DFT results

- RuVO₄ (Cmmm), +1% equibiaxial strain in (001): DFT (LDA) DOS near EF (about ±0.2 eV) 0.559 states/eV per atom
- SbGaAlP₃ (P3m1): DFT-PBE DOS near EF (about ±0.2 eV) 0.288 states/eV per atom
- Mn₃Fe₃Sn₂N₂ (P-4m2): DFT-PBEsol DOS near EF (about ±0.2 eV) 0.836 states/eV per atom, spin polarisation near the Fermi level -2.30 %, largest single-site spin moment (m_max) 2.201 μ_B
- B2 AuCd (Pm-3m): WC DOS near EF (about ±0.2 eV) 0.248 states/eV per atom, average Fermi velocity 15.05 10⁵ m/s
- V₂Te₃ (R-3), +2% (0001) biaxial strain, out-of-plane dimension fixed: optB86b-vdW DOS near EF (about ±0.2 eV) 1.032 states/eV per atom, spin polarisation near the Fermi level 93.27 %, largest single-site spin moment (m_max) 2.074 μ_B
- η-Cu₂In, keeping the Ni₂In lattice: AM05 DOS near EF (about ±0.2 eV) 0.168 states/eV per atom
- rock-salt ScN (Fm-3m): DFT-PBEsol DOS near EF (about ±0.2 eV) 0.029 states/eV per atom, G_VRH 167.8 GPa, Young's modulus E in the Hill approximation 399.2 GPa, C11 431.5 GPa, C12 106.2 GPa, C44 171.2 GPa
- RhCuSbAs (P3m1): DFT-PBE DOS near EF (about ±0.2 eV) 0.646 states/eV per atom, average Fermi velocity 5.267 10⁵ m/s